{"formula": "oP10-CrB4", "xc": "PBEsol, quasi-harmonic to first order", "mean linear thermal expansion at 300 K by PBEsol [10⁻⁶/K]": 5.2, "mean linear thermal expansion from 300 to 1000 K by PBEsol [10⁻⁶/K]": 7.7, "mean Grüneisen parameter at 300 K by PBEsol": 1.30}